Simulation summary

PBEsol gives K2AgTaS4 in Fddd (remark: doubtful) an average electron effective mass of 1.44 m_e.
PBE gives Fe₄CoPdNi₂ in P4/mmm, No. 123 an electronic DOS in a window of about ±0.2 eV centered on the Fermi energy of 1.174 states/eV per atom, a spin polarisation in the vicinity of the Fermi level of -77.37 % and a largest single-site spin moment (m_max) of 2.821 Bohr magnetons.
PBE gives HfGeO₄ in R-3m, No. 166 (cell parameters taken from HfZrO₄) a calculated band gap E_g of 0.77 eV.
PBE+D3(BJ) gives B₄N₃P in P-6m2, No. 187 an arithmetic mean of the Voigt and Reuss shear moduli of 59.51 GPa, a polycrystalline Young's modulus (Hill) of 150.1 GPa, a C11 of 614.2 GPa, a C12 of 208.8 GPa and a C13 of -3.21 GPa.